Computed values

When the hexagonal BaTiSe$_{3}$ (10$\bar{1}$1) surface (terminated by half a layer of Se, with Ti beneath) is calculated with r2SCAN+rVV10, the workfunction is 6.18 eV.

We ran r²SCAN on the L21 Cu$_{2}$ZrIn (100) surface (terminated by 2 Cu, with ZrIn beneath) and found that its workfunction is 4.46 eV.

When the (10-10) surface of BaTl2 in P63/mmc (ending in Ba over Tl) is calculated with r²SCAN, the workfunction is 2.08 eV.

When the LaPdSb (0001) surface in P6$_{3}$/mmc, #194 (terminated by half a layer of La, with PdSb beneath) is calculated with r2SCAN+rVV10, the workfunction is 1.95 eV.

We ran r²SCAN on the L10 MnIr (001) surface (Mn-terminated, with Ir beneath) and found that its workfunction is 4.05 eV.

When the Sc$_{5}$Ga$_{3}$ (110) surface in C2/m, #12 (Sc$_{2}$Ga$_{2}$-terminated, with 2 Sc beneath) is calculated with r²SCAN, the workfunction is 3.66 eV.

When the NaSr$_{2}$OsO$_{6}$ (010) surface in P2$_{1}$/c, #14 (O-terminated, with O beneath) is calculated with r²SCAN, the workfunction is 4.41 eV.

We ran r²SCAN on the Co$_{4}$ZnSi$_{3}$ (01$\bar{1}$2) surface in R3, #146 (Si-terminated, with CoSi beneath) and found that its workfunction is 5.14 eV.

When the BaPt$_{4}$Si$_{4}$ (100) surface in I4/m, #87 (terminated by half a layer of Ba, with 2 Si beneath) is calculated with r²SCAN, the workfunction is 2.93 eV.

We ran r²SCAN on the LaMnCoSi$_{2}$ (101) surface in I$\bar{4}$m2, #119 (Si-terminated, with Co beneath) and found that its workfunction is 4.62 eV.

We ran r²SCAN on the Co$_{7}$Al$_{12}$ (001) surface in P$\bar{1}$, #2 (Al-terminated, with Co beneath) and found that its workfunction is 4.22 eV.

When the Cu$_{2}$Cr$_{3}$GeS$_{8}$ (01$\bar{1}$2) surface in R$\bar{3}$m, #166 (terminated by half a layer of Cu, with CrGeS$_{4}$ beneath) is calculated with r²SCAN, the workfunction is 5.76 eV.

When the ordered ScSe$_{0.75}$S$_{0.25}$ (010) surface in Cmmm, #65 (Sc-terminated, with 2 Se beneath) is calculated with r²SCAN, the workfunction is 2.97 eV.

We ran r²SCAN on the Ba$_{7}$Al$_{4}$Ge$_{9}$ (111) surface in Fmm2, #42 (Al-terminated, with Ba beneath) and found that its workfunction is 3.19 eV.

When the Sc$_{6}$Zr$_{2}$N (110) surface in C2/c, #15 (terminated by half a layer of Sc, with Sc$_{2}$N beneath) is calculated with r²SCAN, the workfunction is 2.95 eV.

When the Ti$_{4}$AgIn$_{5}$ (001) surface in P4/mmm, #123 (In-terminated, with Ti, In and Ti beneath) is calculated with r²SCAN, the workfunction is 4.07 eV.